{"formula": "rhombohedral (R3m) InGaZnO4 in which 4% of the In is replaced by W ([W] = 4.9×10²⁰ cm⁻³)", "case": "separate Ga and Zn layers, neutral dopants (periodic supercell), pristine r2SCAN lattice, site symmetry 3m, spin-orbit coupling excluded", "xc": "r2SCAN meta-GGA", "remark": "not checked against measurements; dopant states pin the Fermi level, so the carrier count is an estimate", "mean energy of the minority-spin W d level in the conduction band above the valence band edge [eV]": 4.28, "minority-spin W d resonant band minimum in the conduction band relative to the VBM [eV]": 4.02, "top of the minority-spin-channel W d band inside the conduction band, referenced to the VBM [eV]": 4.68, "electron occupancy of the spin-down (minority) W d level in the conduction band [%]": 0.0, "share on W of the minority-spin W d level in the conduction band [%]": 51}